DFT results

SOGGA predicts that Ti2Mn3Si in P63/mmc has a density of states within about 0.4 eV of the Fermi energy of 1.159 states/eV per atom.
HSE12s gives a P dopant on a S site (site 3 of 3) in TaW2S5Se in Cm, No. 8 (x_P = 20%) a density of states within about 0.4 eV of the Fermi energy of 0.429 states/eV per atom.
rMS-RPBEl gives Sc3S4 in P-1, No. 2 a density of states within about 0.4 eV of the Fermi energy of 0.296 states/eV per atom.
rVV10 gives Sb substituting for Si in SiBi3S6 in Cmc21 (1 in 4) a density of states within about 0.4 eV of the Fermi energy of 0.133 states/eV per atom.
r2SCAN+D3(BJ)-ATM gives ZrTi2VS8 in P-1, No. 2 a density of states within about 0.4 eV of the Fermi energy of 0.269 states/eV per atom, a spin polarisation of the electronic states near the Fermi level of 78.16 % and a largest on-site spin moment of 1.214 μ_B.
r2SCAN gives SmRu2P2 in I4/mmm a density of states within about 0.4 eV of the Fermi energy of 0.931 states/eV per atom, a spin polarisation of the electronic states near the Fermi level of 64.80 % and a largest on-site spin moment of 5.370 μ_B.
optB88-vdW gives Sb substituting for Te (site 4 of 5) in Pt5S2Se3Te5 in P3m1 (1 in 15) a density of states within about 0.4 eV of the Fermi energy of 0.304 states/eV per atom.
MVS gives a neutral Pd-on-Rh antisite in Y5Rh2Pd in Fmmm (32-atom cell) a density of states within about 0.4 eV of the Fermi energy of 0.822 states/eV per atom.
PBEsol predicts that a neutral W-on-Mo antisite (next to 8 Mo) in WMo8 in I4/mmm, No. 139 (27 atoms/cell) has a density of states within about 0.4 eV of the Fermi energy of 0.625 states/eV per atom.
r2SCAN gives Ca4ZnCu5Al2 in Amm2, No. 38 a density of states within about 0.4 eV of the Fermi energy of 0.443 states/eV per atom, a Hill-averaged shear modulus G_H of 37.75 GPa, a Young's modulus (Voigt–Reuss–Hill average) of 94.88 GPa, a mixing enthalpy with respect to P63/mmc Ca2Zn3Al and P63/mmc Ca2Cu3Al of -3.496 meV per atom, a Hill-averaged Poisson ratio of 0.257 and a longitudinal sound velocity v_l (polycrystalline) of 5.055 km/s.
HSE06 gives ScPd5In2 in I4/mmm, No. 139 a density of states within about 0.4 eV of the Fermi energy of 0.249 states/eV per atom.
PBEsol gives a Si dopant on an Al site (site 4 of 4) in Ag3Al4 in R3m, No. 160 (1 in every 16 substituted) (remark: doubtful) a density of states within about 0.4 eV of the Fermi energy of 0.306 states/eV per atom.
r2SCAN predicts that Cu substituting for Ni in Zr2NiGe2 in C2/m (1 in 6) has a density of states within about 0.4 eV of the Fermi energy of 0.486 states/eV per atom.
PBEsol predicts that a neutral vacant Rh site (site 1 of 2) in VWRh6 in P-6m2, No. 187 (24 atoms/cell) has a density of states within about 0.4 eV of the Fermi energy of 0.744 states/eV per atom.
r2SCAN predicts that Cu substituting for Mg (site 2 of 5) in Mg15Sb in P-6m2 (1 in 45) has a density of states within about 0.4 eV of the Fermi energy of 0.361 states/eV per atom.
optB88-vdW predicts that a W dopant on a vanadium site in AlB2-type vanadium diboride (x_W = 25%) has a density of states within about 0.4 eV of the Fermi energy of 0.433 states/eV per atom.
HSE06 gives ThRh4B4 in P4_2/nmc, No. 137 a density of states within about 0.4 eV of the Fermi energy of 0.295 states/eV per atom.
HSE06 predicts that LaY2Fe9 in R-3m, No. 166 has a density of states within about 0.4 eV of the Fermi energy of 0.571 states/eV per atom, a spin polarisation of the electronic states near the Fermi level of -57.97 % and a largest on-site spin moment of 2.823 μ_B.
r2SCAN+SOC gives a neutral vacant Hf site in ordered Hf0.5Ti1.5C in P6_3/mmc, No. 194 (48 atoms/cell) a density of states within about 0.4 eV of the Fermi energy of 0.610 states/eV per atom.
r2SCAN+SOC gives Hg substituting for Al (next to 8 Al and 4 W) in W2RuAl5 in P4/mmm (1 in 20) a density of states within about 0.4 eV of the Fermi energy of 0.553 states/eV per atom.
HSE06 gives Au substituting for Co (6-fold site) in Hf4Co7Si6 in Im-3m (1 in 14) a density of states within about 0.4 eV of the Fermi energy of 0.387 states/eV per atom.
AM05 predicts that K4PtP2 in R-3m, No. 166 (remark: doubtful: a missing or small moment may come from starting with too little spin, or none) has a density of states within about 0.4 eV of the Fermi energy of 0.658 states/eV per atom.
N12 predicts that Y5PdCu4 in P4/mmm, No. 123 has a density of states within about 0.4 eV of the Fermi energy of 0.737 states/eV per atom.
PBEsol gives Zr substituting for Y in Y2C2Se in P-1 (1 in 12) a density of states within about 0.4 eV of the Fermi energy of 0.303 states/eV per atom.
PBEsol gives In substituting for Ag in Zr2Ag in I4/mmm (20% In) a density of states within about 0.4 eV of the Fermi energy of 0.888 states/eV per atom.
MGGAC predicts that Cs2TcF6 in P-3m1, No. 164 has a density of states within about 0.4 eV of the Fermi energy of 0.934 states/eV per atom.
PBEsol predicts that CaCuAsF in P4/nmm, No. 129 has a density of states within about 0.4 eV of the Fermi energy of 0.386 states/eV per atom.
PBEsol gives V4Al5 in I4/mmm, No. 139 a density of states within about 0.4 eV of the Fermi energy of 0.725 states/eV per atom.
LDA predicts that a Mo dopant on a Fe site (site 2 of 5) in Fe5Ni3 in R3m, No. 160 (x_Mo = 20%) has a density of states within about 0.4 eV of the Fermi energy of 1.392 states/eV per atom, a spin polarisation of the electronic states near the Fermi level of -27.62 %, a total spin magnetic moment of the cell of 11.27 μ_B and a largest on-site spin moment of 2.527 μ_B.
r2SCAN predicts that a neutral vacant Zn site in LaPdCuZn in R3m, No. 160 (32 atoms/cell) has a density of states within about 0.4 eV of the Fermi energy of 0.549 states/eV per atom.
HSE06 gives a neutral vacant Ag site in PdAu9Ag2 in P4/mmm, No. 123 (24 atoms/cell) a density of states within about 0.4 eV of the Fermi energy of 0.252 states/eV per atom.
PBEsol predicts that a Ge dopant on a Mn site in B2 NiMn in Pm-3m, No. 221 (1 in every 16 substituted) has a density of states within about 0.4 eV of the Fermi energy of 0.830 states/eV per atom, a spin polarisation of the electronic states near the Fermi level of -39.94 %, a total spin magnetic moment of the cell of 63.9 μ_B and a largest on-site spin moment of 3.441 μ_B.